First-principles data

[r2SCAN+rVV10] ScAlCO in P-3m1: density = 3.58 g/cm³, energy above competing phases = 39 meV/atom, cohesive energy = 6.55 eV/atom
[HSE06] InAgPo2 in I-42d: density = 7.09 g/cm³, energy above competing phases = -15 meV/atom
[r2SCAN+rVV10] UCI in C2/m: density = 8.58 g/cm³, energy above competing phases = -41 meV/atom, cohesive energy = 5.80 eV/atom
[r2SCAN] BaSrPBr in R3m: density = 4.02 g/cm³, energy above competing phases = 7 meV/atom, cohesive energy = 3.97 eV/atom
[r2SCAN+D4] IrBiBr in P-3m1: density = 10.03 g/cm³, energy above competing phases = 412 meV/atom
[r2SCAN] Mn4Pd in I4/mmm: density = 7.31 g/cm³, energy above competing phases = 7 meV/atom, cohesive energy = 3.61 eV/atom, states at Fermi level = 0.49 per eV per atom
[r2SCAN+U] VTiO4 in P2_1: density = 4.76 g/cm³, energy above competing phases = 70 meV/atom
[r2SCAN] Al4Cd2Nb3Zr5 in Pmm2: density = 6.64 g/cm³, energy above competing phases = 45 meV/atom, cohesive energy = 4.91 eV/atom, states at Fermi level = 0.45 per eV per atom